Calculated properties

Within r²SCAN+rVV10, the ligand transfer O* + BF3 → O-BF2* + F*, which hands F to a top Y atom (originally bonded to 5 O) on pristine bixbyite Y2O3(111) surface (1.94 nm^2 surface supercell) is found to have a transition-state Bader charge of the reacting Y atom of 2.22 e, a transition-state Bader charge of the reacting O atom of -1.61 e, a transition-state Bader charge of the reacting B atom of 2.47 e and a transition-state Bader charge of the reacting F atom of -0.83 e.